First-principles data

* Be₂Si₂P₃Sb (space group No. 5), on the lattice of Be2Si2P3As: DFT-HSE06 calculated band gap 1.18 eV
* Ba2FeF6 (space group I4/mmm), spins alternating (001) planes: DFT-HSE06 calculated band gap 3.83 eV
* TiAu4 (space group I4/m), -2% biaxial strain in the (001) plane: DFT-PBEsol energy relative to the unstrained structure 4.282 meV atom⁻¹, mean in-plane stress (negative in compression) -2.138 GPa
* molybdenum silver chloride (MoAgCl₆) (space group No. 148): DFT-PBEsol density of electronic states g(E) within roughly 0.2 eV on either side of the Fermi level 0.558 states/eV per atom, spin polarization near the Fermi level 96.95 %, Hill-averaged shear modulus G_H 11.34 GPa, polycrystalline Young's modulus (Hill) 29.47 GPa, elastic modulus C11 38.01 GPa, elastic modulus C12 15.10 GPa
* POCl₃ (space group No. 31): HSE06+D3 lattice parameter along the a axis 9.671 Å, lattice parameter b 5.906 Å, mass density 1.702 g/cm³, average nearest-neighbor distance 1.770 Å, minimum distance from P to its nearest neighbors 1.453 Å, longest P bond length in the first coordination shell 1.453 Å
* gadolinium nickel antimonide (GdNiSb₂) (space group No. 129): DFT-PBEsol E_form -0.76 eV/atom
* dibarium trisilicate (space group No. 4), +0.75% biaxial strain in the (001) plane: DFT-PBEsol calculated band gap 4.58 eV
* ordered W₀.₇₅Mo₀.₂₅O₃ (space group No. 107), +2.4% uniaxial strain along [100], other dimensions held: DFT-HSE06 optical absorption threshold at 10 per micron 2.631 eV, reflectance at 589 nm 18.73 %, index of refraction n for 589 nm light 2.526, index of refraction n for 193 nm light 1.983, k (193 nm) 1.510
* lanthanum ruthenium manganese silicide (LaRuMnSi₂) (space group No. 119): PET-OMat-S (machine-learned potential) elastic modulus C44 85.79 GPa, ν_VRH 0.248, longitudinal sound velocity v_l (polycrystalline) 5.602 km/s, polycrystalline transverse sound velocity 3.243 km/s, Debye temperature (elastic) 411.6 K
* VIrRhCo intermetallic (space group No. 47), at 4 GPa: DFT (LDA) density of electronic states g(E) within roughly 0.2 eV on either side of the Fermi level 0.599 states/eV per atom, avg. Fermi velocity v_F 4.277 10⁵ m/s
* PtPd₇ intermetallic (space group No. 65), +1.5% uniaxial strain along [001]: DFT-PBEsol volume 14.6 Å3/atom
* IrCo5Pt2 (space group Amm2): DFT-r2SCAN E_form -0.10 eV/atom